Calculated properties

Crystal & Case & Method & Remark & Result \\
\hline
amorphous Ga-Zn oxide (Ga:Zn = 1:5) & Zn atom (bonded to 4 O; 1.87 Å from the defect) at an O vacancy (charge +2; the missing O was bonded to 4 Zn; nearest metals Zn at 1.9 Å, Zn at 2.0 Å, Zn at 2.3 Å, Zn at 2.4 Å and Ga at 2.9 Å) & r²SCAN & such values missed their lab check; a learned potential made the glass & quadrupole coupling C_Q of ⁶⁷Zn -28.9 MHz; field-gradient asymmetry η 0.59 \\
amorphous In-Ga-Zn-O (In:Ga:Zn = 1:3:6) & Zn atom (bonded to 4 O; 3.21 Å from the defect) at an O vacancy (charge +2; the missing O was bonded to 1 Ga and 3 Zn; nearest metals Zn at 2.0 Å, Zn at 2.1 Å, Zn at 2.1 Å, Ga at 2.5 Å and Zn at 3.2 Å) & HSE06 on r²SCAN geometries & such values missed their lab check; a learned potential made the glass & quadrupole coupling C_Q of ⁶⁷Zn 19.6 MHz \\
amorphous In-Ga-Zn-O (In:Ga:Zn = 2:1:3) & Zn atom (bonded to 4 O at 1.97 to 2.03 Å), quenched structure 4, no defects & LAK on r²SCAN geometries & such values missed their lab check; a learned potential made the glass & quadrupole coupling C_Q of ⁶⁷Zn -4.3 MHz \\
amorphous In-Ga-Zn-O (In:Ga:Zn = 2:1:2) & Zn atom (bonded to 5 O; 2.50 Å from the defect) at interstitial H (charge -1; as a hydroxyl; nearest metals Zn at 2.4 Å, Zn at 2.5 Å, In at 2.7 Å, In at 2.9 Å and In at 3.0 Å) & HSE06 on r²SCAN geometries & such values missed their lab check; a learned potential made the glass; it may ionize in a larger cell; metals trap two of the electrons, and in HSE06 such forms are almost never as stable as charge +1; includes a lasting rearrangement of the glass & quadrupole coupling C_Q of ⁶⁷Zn 20.6 MHz \\
amorphous In-Zn oxide (In:Zn = 1:5) & Zn atom (bonded to 3 O and 1 H; to 4 O without the defect; 1.69 Å from the defect) at an O vacancy holding two H (charge +2; as one H on metal and a hydroxyl; the missing O was bonded to 4 Zn; nearest metals Zn at 1.9 Å, Zn at 2.0 Å, Zn at 2.2 Å, Zn at 2.4 Å and Zn at 2.7 Å) & LAK on r²SCAN geometries & such values missed their lab check; a learned potential made the glass & quadrupole coupling C_Q of ⁶⁷Zn 8.9 MHz \\
a-Ga-Zn-O (cation ratio Ga:Zn = 1:2) & Zn atom (bonded to 4 O; 3.62 Å from the defect) at interstitial H (charge -1; as a hydroxyl; nearest metals Ga at 2.3 Å, Zn at 2.4 Å, Ga at 2.6 Å, Ga at 2.7 Å and Zn at 2.8 Å) & LAK on r²SCAN geometries & such values missed their lab check; a learned potential made the glass; it may ionize in a larger cell; metals trap two of the electrons, and in HSE06 such forms are almost never as stable as charge +1 & quadrupole coupling C_Q of ⁶⁷Zn 16.3 MHz \\
amorphous In-Ga-Zn-O (In:Ga:Zn = 4:2:3) & Zn atom (bonded to 5 O; 3.15 Å from the defect) at an O vacancy holding one H (charge -1; as H on metal; the missing O was bonded to 3 In and 1 Zn; nearest metals In at 2.0 Å, In at 2.0 Å, Zn at 2.3 Å, In at 2.7 Å and Zn at 3.2 Å) & HSE06 on r²SCAN geometries & such values missed their lab check; a learned potential made the glass; it may ionize in a larger cell; metals trap two of the electrons, and in HSE06 such forms are almost never as stable as charge +1; the sign means little, as η is near 1 & quadrupole coupling C_Q of ⁶⁷Zn -14.2 MHz \\
amorphous In-Ga-Zn-O (In:Ga:Zn = 2:1:1) & Zn atom (neighbours O at 1.89, 1.91 and 2.06 Å; H at 1.66 Å; nearest metal In at 2.88 Å; 1.66 Å from the defect) at an O vacancy with one H 3.4 Å away (charge -1; as H on metal; the missing O was bonded to 3 In and 1 Zn; the metals nearest to the vacant site are Ga at 1.6 Å, In at 1.7 Å, In at 2.4 Å, Zn at 3.0 Å and In at 3.6 Å) & r²SCAN & such values missed their lab check; a learned potential made the glass; metals trap two of the electrons, and in HSE06 such forms are almost never as stable as charge +1 & quadrupole coupling C_Q of ⁶⁷Zn -24.7 MHz; field-gradient asymmetry η 0.70 \\